## SrLaFeSnO6 (Pc)
PBEsol results
remark: not the ground state
elastic Debye temperature θ_D: 472.3 K